DFT results

r2SCAN run on Pd4Cu (105) (I4/mmm, No. 139) finished: surface energy = 1.6 J/m²
r2SCAN run on Co3Si2 (P-3m1), (11-22) surface, no spin finished: surface energy = 2.4 J/m²